Within r²SCAN+rVV10, La2Ru3Fe3Si4 [P2/m] is found to have a net magnetization of 0.44 Bohr magnetons per atom. Within rev-vdW-DF2, copper(II) bromide [#164] is found to have a net magnetization of 0.33 Bohr magnetons per atom. Within GGA-PBEsol, ZrCr<sub>2</sub>CN<sub>2</sub> [#107] is found to have a net magnetization of 0.58 Bohr magnetons per atom. Within PBE+U, Fe<sub>3</sub>TaLi<sub>4</sub>O<sub>8</sub> [#3] is found to have a net magnetization of 0.31 Bohr magnetons per atom. copper cobalt tin selenide [#5] (+3% biaxial strain parallel to (001), zero out-of-plane strain) was studied in GGA-PBE, where its net magnetization equals 0.00 Bohr magnetons per atom. Within GGA-PBE, PdPtFeMn [#47] (remark: not the ground state) is found to have a net magnetization of 1.88 Bohr magnetons per atom. Within PBE+U, Al<sub>3</sub>CoEuMg [#51] is found to have a net magnetization of 0.00 Bohr magnetons per atom. MgFeCr4O8 [Imm2] (+0.75% uniaxial strain along [100]) was studied in GGA-PBEsol, where its net magnetization equals 0.29 Bohr magnetons per atom. NiNaSbO<sub>4</sub> [#74] was studied in PBE+U, where its net magnetization equals 0.00 Bohr magnetons per atom. Measurements on Fe3O4 (magnetite) find a saturation moment per atom of 0.586 μB (saturation moment per formula unit, 0 K). Within GGA-PBE, ferroferric oxide [#216] is found to have a net magnetization of 1.27 Bohr magnetons per atom. Within GGA-PBE, mawbyite (H<sub>2</sub>PbFe<sub>2</sub>As<sub>2</sub>O<sub>10</sub>) (-3% biaxial strain parallel to (100), zero out-of-plane strain) is found to have a net magnetization of 0.52 Bohr magnetons per atom. Within optB88-vdW, VBrCl [#8] (-1% axial strain in the [100] direction) is found to have a net magnetization of 0.00 Bohr magnetons per atom. Ni<sub>2</sub>Tl<sub>2</sub>Si<sub>2</sub>O<sub>7</sub> [#40] was studied in PBE+U, where its net magnetization equals 0.31 Bohr magnetons per atom. Within GGA-PBE, NiPtCoMn [#47] ((001) plane strained biaxially by +4.5%) is found to have a net magnetization of 1.55 Bohr magnetons per atom. HgNdMgNa [#216] (+2% strain along [001], no Poisson relaxation) was studied in GGA-PBEsol (remark: not the ground state), where its net magnetization equals 1.04 Bohr magnetons per atom. Ag2CrGeO5 [P4/nmm] was studied in r²SCAN, where its net magnetization equals 0.22 Bohr magnetons per atom. RhCo2 [P-3m1] was studied in GGA-PBEsol, where its net magnetization equals 1.32 Bohr magnetons per atom. Within GGA-PBE, NiZr<sub>2</sub>Si<sub>4</sub> [#63] is found to have a net magnetization of 0.00 Bohr magnetons per atom. Sc2Co3Si5 [C2/c] was studied in GGA-PBE, where its net magnetization equals 0.03 Bohr magnetons per atom. Within GGA-PBE, Fe<sub>4</sub>Zr<sub>3</sub>Sc<sub>8</sub> [#225] is found to have a net magnetization of 0.06 Bohr magnetons per atom. Within GGA-PBE, V<sub>2</sub>FeCuO<sub>7</sub> [#5] is found to have a net magnetization of 0.45 Bohr magnetons per atom. SrNi2Ga2O7 [C2/c] was studied in r²SCAN, where its net magnetization equals 0.00 Bohr magnetons per atom. Experiment gives BiFeO3 (perovskite) a saturation moment per atom of 0.01 μB (in a saturating field, 5 K, weak ferromagnetism of canted antiferromagnet, epitaxial film, SQUID magnetometry). Within PBEsol+U, rhombohedral bismuth ferrite (external pressure of 3 GPa) is found to have a net magnetization of 0.00 Bohr magnetons per atom. Within GGA-PBEsol, La2CoCuSb4 [P-4m2] (+1.5% biaxial strain in the (001) plane, other dimensions held) (remark: doubtful) is found to have a net magnetization of 0.08 Bohr magnetons per atom.